Simulation summary

Q: What does r2SCAN meta-GGA give for hexagonal InAuSm (#189) (remark: 4f levels left out)?
A: The theoretical E$_{g}$^SOC is 0.00 eV.

Task: estimate the HSE06 hybrid DFT result for PdPt5Te12 (C2/m).
Answer: theoretical E$_{g}$^SOC 0.00 eV

Task: estimate the r2SCAN meta-GGA result for tetragonal PtNiFe$_{2}$N (#123).
Answer: theoretical E$_{g}$^SOC 0.00 eV

Task: estimate the HSE06 hybrid DFT result for tetragonal IrSrN (#131).
Answer: theoretical E$_{g}$^SOC 0.00 eV

Task: estimate the r2SCAN+U result for rhombohedral NpCsI$_{6}$ (#166).
Answer: theoretical E$_{g}$^SOC 0.00 eV

Q: What does r2SCAN meta-GGA give for YZrPb (P4/nmm)?
A: The theoretical E$_{g}$^SOC is 0.00 eV.

Q: What does r2SCAN+rVV10 give for Ti2TaS6 (C2/m)?
A: The theoretical E$_{g}$^SOC is 0.00 eV.

Task: estimate the HSE06 hybrid DFT result for orthorhombic Rh$_{2}$SbAs (#26).
Answer: theoretical E$_{g}$^SOC 0.00 eV

Task: estimate the r2SCAN meta-GGA result for orthorhombic GaIrNi$_{14}$ (#38).
Answer: theoretical E$_{g}$^SOC 0.00 eV

Task: estimate the r2SCAN meta-GGA result for TaV2Ru (F-43m).
Answer: theoretical E$_{g}$^SOC 0.00 eV

Task: estimate the HSE06 hybrid DFT result for FrNbTe3 (P63mc).
Answer: theoretical E$_{g}$^SOC 0.00 eV

Task: estimate the HSE06 hybrid DFT result for tetragonal SnHg$_{2}$SiAs$_{4}$ (#82).
Answer: theoretical E$_{g}$^SOC 0.00 eV

Q: What does HSE06 hybrid DFT give for cubic BiTlLi$_{2}$ (#225)?
A: The theoretical E$_{g}$^SOC is 0.12 eV.

Task: estimate the r2SCAN meta-GGA result for Au4InSn2Sb (I4/mmm).
Answer: theoretical E$_{g}$^SOC 0.00 eV

Task: estimate the r2SCAN+rVV10 result for triclinic AgIBr$_{5}$ (#2).
Answer: theoretical E$_{g}$^SOC 0.00 eV

Q: What does r2SCAN meta-GGA give for WRh5Ga4 (P4/mmm)?
A: The theoretical E$_{g}$^SOC is 0.00 eV.

Q: What does r2SCAN meta-GGA give for tetragonal OsRuGd$_{2}$P$_{2}$O$_{2}$ (#115)?
A: The theoretical E$_{g}$^SOC is 0.00 eV.

Q: What does r2SCAN+rVV10 give for SrLa3Te4 (Cmmm)?
A: The theoretical E$_{g}$^SOC is 0.00 eV.

Q: What does HSE06 hybrid DFT give for ScRhPo (F-43m)?
A: The theoretical E$_{g}$^SOC is 0.00 eV.

Task: estimate the r2SCAN meta-GGA result for cubic BiSn$_{12}$Pt$_{4}$ (#204).
Answer: theoretical E$_{g}$^SOC 0.00 eV

Task: estimate the r2SCAN+rVV10 result for tetragonal BiAg$_{2}$GeTe$_{4}$ (#121).
Answer: theoretical E$_{g}$^SOC 0.00 eV

Task: estimate the r2SCAN meta-GGA result for rhombohedral Pt$_{8}$YLa$_{3}$ (#160).
Answer: theoretical E$_{g}$^SOC 0.00 eV

Q: What does r2SCAN meta-GGA give for trigonal TaBaTeO$_{6}$ (#163)?
A: The theoretical E$_{g}$^SOC is 0.00 eV.

Q: What does r2SCAN meta-GGA give for Np5PS4 (I4/m)?
A: The theoretical E$_{g}$^SOC is 0.00 eV.

Task: estimate the r2SCAN meta-GGA result for hexagonal Sn$_{3}$ZnCa$_{2}$ (#194).
Answer: theoretical E$_{g}$^SOC 0.00 eV

Task: estimate the r2SCAN meta-GGA result for hexagonal PtZr$_{6}$As$_{2}$ (#189).
Answer: theoretical E$_{g}$^SOC 0.00 eV

Task: estimate the r2SCAN meta-GGA result for cubic Al$_{2}$Ir$_{3}$La$_{5}$ (#199).
Answer: theoretical E$_{g}$^SOC 0.00 eV

Q: What does HSE06 hybrid DFT give for orthorhombic In$_{2}$Rh$_{3}$Sb (#63)?
A: The theoretical E$_{g}$^SOC is 0.00 eV.

Q: What does r2SCAN meta-GGA give for monoclinic Ni$_{2}$Ti$_{3}$Hf$_{2}$ (#12)?
A: The theoretical E$_{g}$^SOC is 0.00 eV.

Q: What does r2SCAN meta-GGA give for tetragonal Pt$_{9}$FeTi$_{2}$ (#123)?
A: The theoretical E$_{g}$^SOC is 0.00 eV.

Task: estimate the r2SCAN meta-GGA result for hexagonal Ni$_{3}$Ta$_{2}$Ge (#194).
Answer: theoretical E$_{g}$^SOC 0.00 eV

Task: estimate the r2SCAN meta-GGA result for tetragonal Re$_{4}$YB$_{4}$ (#137).
Answer: theoretical E$_{g}$^SOC 0.00 eV